Simulation summary

Formula & Symmetry & Theory & ρ [g/cm3] & Formation energy ΔE_cp relative to the most competing phases [meV per atom] & Cohesive energy per atom [eV atom⁻¹] & Total DOS at the Fermi energy [per eV per atom] \\
\hline
Ba3Fe8Ge3As5 & Amm2, #38 & r2SCAN & 5.64 & 141 & 4.04 & 0.21 \\
W2Si & I4/mcm, #140 & r2SCAN & 15.20 & 21 & 7.00 & 0.54 \\